Calculated properties

When a W_i center in orthorhombic antimony selenide is calculated with DD-RSH-CAM (remark: the guest may have taken a host atom's site), the dNN(W–Se) at q = +2 is 2.42 Å.

We ran HSE06 on a W_As center in α-arsenic triselenide (4e site, 3-fold Se coordination, ⟨d⟩ = 2.43 Å) and found that its dNN(W–Se) at q = -1 is 2.39 Å and its magnitude of the W displacement from its lattice site for defect charge -1 is 0.90 Å.